Formula & Case & Theory & Remark & Result \\
\hline
β-Si3N4(0001) functionalized with 6.0 NH2 and 6.0 NH per square nanometer & reaction N-H* + B(OiPr)3 → N-B(OiPr)2* + iPrOH (first ligand exchange), 1.50 nm² surface cell & HSE06-D3(BJ)//r2SCAN+rVV10 & r2SCAN+rVV10 missed its lab check on barriers; a higher saddle may lie on the way & activation barrier (from the adsorbed state) 1.46 eV; transition-state energy (relative to the separated reactants) 0.64 eV; reverse barrier (from the adsorbed products) 1.23 eV; overall barrier (largest rise from any state to a later one, desorption included) 1.46 eV \\
bare TiN(100) surface & reaction CoCp(CO)2 → Co(C5H5)(CO)* + CO* (dissociative adsorption), surface cell area 1.16 nm² & RPBE//r2SCAN+rVV10 & r2SCAN+rVV10 missed its lab check on barriers; its electronic state is in doubt & activation barrier (from the adsorbed state) 0.34 eV; transition-state energy (relative to the separated reactants) 0.76 eV; reverse barrier 0.06 eV; overall barrier (largest rise from any state to a later one) 0.76 eV \\
otherwise H-covered Si(110) & reaction GeH4(g) → GeH3* + H* (dissociative adsorption) at two top atoms that face each other across a trough (bare Si and bare Si), 1.25 nm² cell & RPBE//r2SCAN+rVV10 & r2SCAN+rVV10 missed its lab check on barriers; a barrierless path may exist; the saddle may be that of another motion & activation barrier (from the adsorbed state) 0.00 eV; transition-state energy (relative to the separated reactants) 0.25 eV; reverse barrier 2.22 eV; overall barrier (largest rise from any state to a later one) 0.25 eV \\
hydrogen-terminated germanium (111) with one Ge-H bond per top-layer atom & etch step (*Ge)3Ge(OH) + H2O(g) + H2O(g) → (*Ge)2Ge(OH)2 + *GeH + H2O(g) (H2O breaking the Ge-Ge back bond, with a second H2O as the proton's relay), 1.25 nm² supercell & r2SCAN+rVV10 & this method missed its lab check on barriers & activation barrier (from the adsorbed state) 2.62 eV; transition-state energy (relative to the separated reactants) 1.69 eV; reverse barrier (from the adsorbed products) 1.34 eV \\
bare Mo(110) & reaction W(CO)5* → W(CO)4* + CO* (further dissociation; following W(CO)6 → W(CO)5* + CO*; the grafted W is bonded to four Mo of the surface), 1.12 nm² cell & RPBE//r2SCAN+rVV10 & not checked against measurements; the products lie above the transition state; the saddle covers only part of the step & activation barrier (largest rise from a minimum to a saddle) 0.47 eV \\
amorphous SiO2 surface with an F coverage of 4.1 nm⁻² & etch step (*O)3SiF + Cl2(g) → (*O)2SiClF + *OCl (Cl2 breaking the Si-O back bond), Si site, starting bonds (Å): F 1.56, O 1.61, O 1.62, O 1.63, cell 1.45 nm² & rev-vdW-DF2//r2SCAN+rVV10 & r2SCAN+rVV10 missed its lab check on barriers; a lower path may exist; a spin crossing wasn't calculated; one patch of a glass that a learned potential made; one site of one small amorphous model; the surface is metastable, as it has a lower form & activation barrier (from the adsorbed state) 3.25 eV; transition-state energy (relative to the separated reactants) 2.95 eV; reverse barrier 2.69 eV; overall barrier (largest rise from any state to a later one) 3.25 eV \\
(01-12) surface of GaF3 with one extra GaF3 unit & ligand transfer F* + SiCl4 → Cl* + SiFCl3, which hands Cl to the added Ga atom (originally bonded to 6 F), surface unit cell of 2.01 nm² & ωB97M-V//r2SCAN+rVV10 & r2SCAN+rVV10 missed its lab check on barriers; the barrier may be largely the molecule's release from another site & activation barrier (from the adsorbed state) 0.71 eV; transition-state energy (relative to the separated reactants) 0.05 eV; reverse barrier (from the adsorbed products) 0.35 eV \\
dimerized Si0.5Ge0.5(100)-(2×1) with all dimer atoms singly capped by chlorine & etch step (*Ge)(*Si)GeCl2 + H(g) → (*Ge)GeHCl2 + *Si• (H• breaking the Ge-Si back bond, from the Ge side; once the site has reacted with 1 Cl2), at a site with one Ge that starts bonded to Cl at 2.18, Cl at 2.27, Si at 2.44 and Ge at 2.52 Å, whose 2.44 Å bond breaks, 1.22 nm² cell & r2SCAN+rVV10 & this method missed its lab check on barriers; a lower path may exist; for an etchant aimed at that atom, though a free one may go elsewhere; includes the strain of a crowded layer; one random arrangement of the alloy; semilocal DFT tends to lower or remove radicals' barriers & activation barrier (from the adsorbed state) 0.06 eV; transition-state energy (relative to the separated reactants) 0.00 eV; reverse barrier 1.45 eV; overall barrier (largest rise from any state to a later one) 0.06 eV \\